| Crystal | Symmetry | Case | Method | Remark | Result |
|---|---|---|---|---|---|
| α-Na$_3$AlF$_6$ | - | neutral F vacancy (site 3 of 3), 40-atom supercell | HSE | - | theoretical largest spacing between adjacent energy levels near the Fermi level 6.388 eV; theoretical ε(lowest unoccupied) − ε(highest occupied) 1.868 eV; M$_{tot}$ per cell 1 Bohr magnetons; maximum spin magnetic moment on a single atom 0.055 Bohr magnetons |
| MgTi$_2$C (11$\bar{2}$0) | R$\bar{3}$m | d$_{slab}$ = 6.1 Å | GGA-PBEsol | - | electronic DOS in a window of about ±0.2 eV centered on the Fermi energy 1.017 states/eV per atom |
| Ti6PtNiSi8 | Pm | neutral Pt-on-Si antisite (site 4 of 8), 32-atom cell | DFT-LDA | - | electronic DOS in a window of about ±0.4 eV centered on the Fermi energy 0.648 states/eV per atom |
| Ta$_4$SnC$_2$As | P$\bar{6}$m2 | - | PET-MAD-S 1.6 (machine-learned potential) | - | volume 15.0 Å3/atom |
| Sc$_2$NbSi$_2$ (101) | P4/mbm | d$_{slab}$ = 13.0 Å | r²SCAN | - | mean nearest-neighbour distance 2.602 angstrom; z$_{max}$ − z$_{min}$ of the slab's atomic positions 12.28 angstrom; minimum atomic pair distance r$_{min}$ 2.403 angstrom |
| Ni$_3$AgSn$_2$Sb (010) | Cm | d$_{slab}$ = 4.1 Å | r²SCAN | - | electronic DOS in a window of about ±0.2 eV centered on the Fermi energy 0.685 states/eV per atom |
| spinel Mg$_2$VO$_4$ | - | Ir-on-Mg substitution, substituted fraction x = 1/8 | r²SCAN | - | electronic DOS in a window of about ±0.4 eV centered on the Fermi energy 0.230 states/eV per atom; spin polarization around the Fermi energy 99.99 %; M$_{tot}$ per cell 5 Bohr magnetons; maximum spin magnetic moment on a single atom 1.202 Bohr magnetons |
| Y$_3$Sc$_2$ | R$\bar{3}$m | - | GGA-PBEsol | - | theoretical bandgap 0.00 eV |
| PbSe$_2$ (100) | I4/mcm | d$_{slab}$ = 12.8 Å | r²SCAN | - | theoretical min. direct gap 0.676 eV |
| Pd$_2$Te$_3$ | R$\bar{3}$c | - | HSE | - | electronic DOS in a window of about ±0.4 eV centered on the Fermi energy 0.436 states/eV per atom |
| ordered Ba$_{0.5}$Sr$_{0.5}$MgBi$_2$ (100) | I4mm | d$_{slab}$ = 11.6 Å | r²SCAN | - | electron work function 3.76 eV |
| Pd$_4$Ag$_5$ | I4/mmm | - | PET-OMAD-S (machine-learned potential) | - | lowest ω$_{opt}$(Γ) (< 0 if imaginary) 109.2 cm-1 |
| Sc2AsSe | R-3m | - | MACE-MPA-0 (machine-learned potential) | - | E$_{form}$ -1.54 eV/atom |
| Hf2AlB6 | - | (10-10) film, about 9 Å thick ({11-20} on the underlying hexagonal axes), with Zr for the outermost Hf | HSE | - | theoretical bandgap 0.00 eV |
| ScInAl | P$\bar{6}$m2 | neutral In antisite on the Sc site, pure-element reservoirs, 36-atom supercell | revTPSS | doubtful: it includes the strain energy of another functional's geometry | defect formation energy 1.89 eV |
| RuNi$_2$Cu | P$\bar{6}$m2 | neutral Ru vacancy, 36-atom supercell | r²SCAN | - | electronic DOS in a window of about ±0.4 eV centered on the Fermi energy 1.175 states/eV per atom |